Calculated properties

| formula | symmetry | case | method | remark | magnetic moment [μB/atom] |
|---|---|---|---|---|---|
| Nd2Ni2Al | Immm | (100) surface, 4.1 Å film | DFT-PBEsol | - | 1.52 |
| CoFe2Mn | - | (11-20)-cut slab, thickness of about 7 Å, with substitution of the outermost Mn by Pd | DFT (r2SCAN) | - | 2.37 |
| tetragonal Ni2UP2 (1 0 0) surface | I4/mmm, no. 139 | 7.4 Å thick layer | DFT (r2SCAN) | doubtful: the cell isn't fully relaxed | 0.52 |
| tetragonal NpOS | P4/nmm, no. 129 | - | HSE12s | - | 1.00 |
| MnRuIr4 | P2/m | - | DFT (r2SCAN) | - | 0.39 |
| Cs2TlRuF6 | Fm-3m | (110) surface, 13.0 Å film | DFT (r2SCAN) | - | 0.10 |
| triclinic GeCr2VSeS5 | P1, no. 1 | - | DFT (r2SCAN) | - | 0.76 |
| CrCs2F6 | - | (110)-cut slab, thickness of about 13 Å, with substitution of the outermost F by Cl | hybrid DFT (HSE06) | - | 0.22 |
| D019 Co3Mo (0001) surface | - | 8.1 Å thick layer | DFT-PBEsol | - | 0.33 |
| FeCo2Ni2 | I4mm | (110) surface, 7.0 Å film | hybrid DFT (HSE06) | - | 1.72 |
| orthorhombic In2Co (1 0 0) surface | Fddd, no. 70 | 3.9 Å thick layer | HISS | - | 0.62 |
| TbNi2Si2 | I4/mmm | - | hybrid DFT (HSE06) | - | 1.26 |
| orthorhombic Fe2P (0 0 1) surface | Pnma, no. 62 | 12.9 Å thick layer | rMS-RPBEl | - | 0.84 |
| tetragonal FeRuLaSi2 (1 0 0) surface | I-4m2, no. 119 | 6.2 Å thick layer | vdW-DF-cx | - | 0.29 |
| tetragonal Pt2MnTa (1 0 0) surface | I4/mmm, no. 139 | 3.9 Å thick layer | hybrid DFT (HSE06) | - | 1.15 |
| rhombohedral Al4Ir2Mn (0001) surface | R-3m, no. 166 | 6.7 Å thick layer | optB88-vdW | doubtful | 0.44 |